[DFT-r2SCAN] B3Ca4N6Na [Im-3m, #229]: lattice thermal conductivity at 300 K, averaged over x, y and z = 3.635 W/m-K, average κ_L at 300 K (isotopically pure) = 3.651 W/m-K
[PET-OMAD-S+D3(BJ) (machine-learned potential)] ordered Mg0.4Zn0.6O [I4/mmm, #139]: lattice thermal conductivity at 300 K, averaged over x, y and z = 12.40 W/m-K, lattice thermal conductivity perpendicular to the c axis at 300 K = 13.53 W/m-K, average κ_L at 300 K (isotopically pure) = 12.63 W/m-K
[DFT-r2SCAN] lithium aluminum disulfide [P-3m1, #164]: lattice thermal conductivity at 300 K, averaged over x, y and z = 5.760 W/m-K, lattice thermal conductivity perpendicular to the c axis at 300 K = 7.258 W/m-K, κ_L,c(300 K) = 2.763 W/m-K, average κ_L at 300 K (isotopically pure) = 5.822 W/m-K
[PET-OMat-S (machine-learned potential)] ordered Cd0.75Zn0.25S [P-43m, #215], at 1.5 GPa: lattice thermal conductivity at 300 K, averaged over x, y and z = 11.20 W/m-K, average κ_L at 300 K (isotopically pure) = 11.75 W/m-K
[PET-OMat-S (machine-learned potential)] delafossite CuO2Y [R-3m, #166]: lattice thermal conductivity at 300 K, averaged over x, y and z = 18.50 W/m-K, lattice thermal conductivity perpendicular to the c axis at 300 K = 15.45 W/m-K, κ_L,c(300 K) = 24.60 W/m-K, average κ_L at 300 K (isotopically pure) = 18.63 W/m-K
[PET-OMAD-S (machine-learned potential)] Al5P4Sb [R3m], +0.5% biaxial strain in the (0001) plane: lattice thermal conductivity at 300 K, averaged over x, y and z = 24.96 W/m-K, lattice thermal conductivity perpendicular to the c axis at 300 K = 32.05 W/m-K, average κ_L at 300 K (isotopically pure) = 25.10 W/m-K
[DFT-r2SCAN] AsCuSSi [R3m, #160] (remark: doubtful): lattice thermal conductivity at 300 K, averaged over x, y and z = 14.51 W/m-K, κ_L,c(300 K) = 11.12 W/m-K, average κ_L at 300 K (isotopically pure) = 14.69 W/m-K
[PET-OMat-S+D3(BJ) (machine-learned potential)] MgSiO3 post-perovskite [Cmcm]: lattice thermal conductivity at 300 K, averaged over x, y and z = 17.95 W/m-K, average κ_L at 300 K (isotopically pure) = 18.25 W/m-K; vs experiment: MgSiO3 (enstatite, Pbca): thermal conductivity = 4.34 W/(m K) (293 K)
[PET-OMat-S+D3(BJ) (machine-learned potential)] boron nitride [F-43m, #216]: lattice thermal conductivity at 300 K, averaged over x, y and z = 802.9 W/m-K, average κ_L at 300 K (isotopically pure) = 1644 W/m-K; vs experiment: thermal conductivity = 6 W/(cm K) (cubic, polycrystal)
[PET-OMat-S (machine-learned potential)] AsCu3Te4 [I-42m, #121], -2% uniaxial strain along [100] (remark: metallic, and in good metals electrons carry most of the heat; the lattice part leaves out scattering by electrons, so may be too high): lattice thermal conductivity at 300 K, averaged over x, y and z = 3.978 W/m-K, lattice thermal conductivity perpendicular to the c axis at 300 K = 4.291 W/m-K, κ_L,c(300 K) = 3.352 W/m-K, average κ_L at 300 K (isotopically pure) = 4.032 W/m-K; vs experiment: unstrained AsCu3Te4 (phase not stated): thermal conductivity = 5.9 W/(m K) (300 K)
[PET-OMat-S (machine-learned potential)] MgO2 [Pa-3], -1% biaxial strain in the (001) plane: lattice thermal conductivity at 300 K, averaged over x, y and z = 30.19 W/m-K, average κ_L at 300 K (isotopically pure) = 31.54 W/m-K
[DFT-r2SCAN] Mo2O8PbSr [I-4, #82]: lattice thermal conductivity at 300 K, averaged over x, y and z = 1.585 W/m-K, lattice thermal conductivity perpendicular to the c axis at 300 K = 1.664 W/m-K, κ_L,c(300 K) = 1.427 W/m-K, average κ_L at 300 K (isotopically pure) = 1.591 W/m-K